Task: estimate the r2SCAN result for TiPb₃O₅ (Pmmn).
Answer: calculated density 8.26 g/cc, signed distance to the hull of all other phases (positive above) 10 meV per atom and cohesive energy 5.00 eV atom⁻¹

Task: estimate the r²SCAN+U result for CoZn₂TeO₆ (C2/c).
Answer: calculated band-gap energy 1.72 eV

Q: What does r²SCAN+rVV10, against HSE06's band edges give for Co on Al's site in CaAl2Br8 (C2/m)?
A: The donor ionisation energy (EC − ED) is 4.86 eV, the energy of the defect's acceptor level (E_VBM = 0) is 2.07 eV, the deepest defect transition level, from the nearer of the VBM and CBM is 2.07 eV, the defect-related photoluminescence (PL) peak energy is 2.68 eV and the defect capture barrier Eb (classical) is 3.73 eV.

Task: estimate the r2SCAN result for BaSbO₃ (R3̄).
Answer: net magnetization 0.00 μB per atom

Q: What does RPA, on RPBE's structures give for the (010) surface of Mg2Rh3Al (Cmmm) (sites: 1)?
A: The adsorption energy ΔE_ads of O at the random-phase approximation (RPA) level is -0.23 eV, the ΔE_ads of CO at the RPA level is -1.65 eV and the RPA adsorption energy of O relative to that of CO is 1.43 eV.

Task: estimate the r2SCAN result for interstitial H in Hf2Rh5In (Pbam).
Answer: binding energy of a single interstitial H atom 0.15 eV, change in cell volume induced by one extra hydrogen atom 3.0 Å3 and difference in total cell magnetic moment (with minus without one interstitial H atom) 0.00 μ_B

Task: estimate the r2SCAN result for TiSmGe (P4/nmm).
Answer: ΔHf -0.78 eV atom⁻¹

Q: What does r2SCAN give for the CsCl-type BeCo (110) surface?
A: The E_surf is 2.66 J/m2.

Q: What does r2SCAN give for In3AsSe6 (Cm)?
A: The cell volume per atom is 27.8 Å3/atom.

Q: What does r2SCAN give for CoTi₃N (Cmcm) (remark: the magnetic order is undecided)?
A: The maximum local magnetic moment is 0.83 μ_B, the μ_0M_s is 0.00 T, the spin polarization ratio at the Fermi energy (absolute value) is 0.00 % and the energy advantage of parallel spin alignment over the best alternative arrangement is -2 meV per magnetic atom.

Q: What does r2SCAN give for sinoite (Si₂ON₂)?
A: The electron polaron level below the CBM is 3.23 eV, the EST (electron) is 0.17 eV and the electron self-trapping energy at a metal or metalloid site is 0.00 eV.

Task: estimate the HSE06 result for ScAg₁₆Y₁₅Se₃₂ (P1).
Answer: ΔHf -1.41 eV atom⁻¹

Task: estimate the r2SCAN result for Ta₂Ti (P4₂/mnm).
Answer: cell volume per atom 17.7 Å3/atom

Q: What does r²SCAN+rVV10 give for a neutral V_{Te} center in Sc₅AsTe₅ (C2/m) (Te-rich chemical potentials)?
A: The formation energy E_f is 3.82 eV.

Task: estimate the a learned potential, harmonic, on a structure that the potential relaxed and DFT didn't result for Rh₈Bi₈O₂₇ (R3m).
Answer: frequency of the softest zone-centre optic mode with a machine-learning interatomic potential (negative when imaginary) -26 1/cm, highest Γ-point phonon frequency without LO-TO splitting (machine-learning potential) 700 1/cm, phonon ω_min over cell-doubling q (ML potential, < 0 if imaginary) -26 1/cm, most negative phonon frequency (MLIP, 0 if no imaginary modes) -26 1/cm and maximum phonon frequency (machine-learning potential) 702 1/cm

Q: What does r2SCAN give for the (10-11) surface of Ca2Pd5Au12 (R-3m) (remark: on (10−11), next to Au and Pd)?
A: The E_ads(dissociated H₂, adjacent fragments, r2SCAN) is -0.63 eV.

Q: What does r2SCAN give for Ag₆SrSi₂ (P4/mmm)?
A: The bulk modulus K is 86 GPa.

Task: estimate the PBEsol result for the ZnTi₂N (0001) surface (P6₃/mmc).
Answer: E_surf 1.95 J/m2

Task: estimate the the study of a defect in HSE06 (with r²SCAN+rVV10's lattice and size correction) result for W on Mg's site in Mg2CdZnSe4 (I-42m).
Answer: HSE06 donor charge transition level below the conduction band minimum 0.27 eV and deepest defect transition level measured from the nearer of the VBM and CBM (HSE06) 1.16 eV

Q: What does r2SCAN give for the SnNi₂Li (111) surface (Fm3̄m) (spin-unpolarized)?
A: The E_surf is 1.21 J/m2.

Q: What does r2SCAN give for the In₂Mg₃Ge₃ (102) surface (Pnma)?
A: The E_surf is 0.57 J/m2.

Q: What does r2SCAN give for interstitial O in WC-type VN (P-6m2)?
A: The binding energy of a single interstitial O atom is -2.11 eV, the change in cell volume induced by one extra oxygen atom is 10.5 Å3 and the difference in total cell magnetic moment (with minus without one interstitial O atom) is 0.00 μ_B.

Q: What does r2SCAN give for V₃LaSr₃O₁₀ (P4/mmm) (remark: the magnetic order is undecided)?
A: The maximum local magnetic moment is 1.10 μ_B, the μ_0M_s is 0.01 T, the spin polarization ratio at the Fermi energy (absolute value) is 6 % and the energy advantage of parallel spin alignment over the best alternative arrangement is -18 meV per magnetic atom.

Task: estimate the r²SCAN+rVV10 result for ZnMgTeSe (R3m).
Answer: calculated density 4.51 g/cc, signed distance to the hull of all other phases (positive above) 38 meV per atom and cohesive energy 3.14 eV atom⁻¹

Q: What does r²SCANh give for Mg₂₆PbSe₂₇ (Fm3̄m)?
A: The calculated band-gap energy is 2.98 eV.

Task: estimate the LDA result for the (100) surface of ScHf5N4 (C2/m).
Answer: E_surf 1.89 J/m2

Q: What does r2SCAN give for Co6H (P-31m)?
A: The elongation of the equilibrium morphology is 1, the flatness of the crystal's equilibrium form is 1.1, the area fraction of the dominant facet family in the Wulff shape is 24.4 %, the ⟨γ⟩_Wulff is 2.23 J/m2, the formation energy at a particle size of 5 nm is 0.209 eV atom⁻¹ and the sphericity Ψ of the equilibrium particle shape is 0.95.

Q: What does r2SCAN give for the GaCuTeS (110) surface (Cc)?
A: The E_surf is 0.43 J/m2.

Q: What does the RPA on parting layers (on PBEsol's orbitals, with r²SCAN+D4's spacing and relaxation) give for ZrNCl (R3̄m)?
A: The E_exf (RPA) is 11.3 meV/Å².

Task: estimate the r2SCAN result for Sn₂PdK₆ (R3̄m).
Answer: cell volume per atom 39.4 Å3/atom

Q: What does r2SCAN give for Ru₁₉La₅As₁₂ (P6̄2m)?
A: The cell volume per atom is 16.8 Å3/atom.

Q: What does r²SCAN+rVV10 give for Y5AgTe4 (I4/m)?
A: The net magnetization is 0.00 μB per atom.